- CdPbTe2 in R-3m, no. 166, neutral lead-on-tellurium antisite, 28-atom supercell: LDA mean outward shift of the defect site's first shell of neighbours 0.001 Å, largest shift of a host atom 0.118 Å
- PbSn4Se5 in I4/mmm: LDA (remark: without LO-TO splitting) highest zone-center phonon frequency 145 cm-1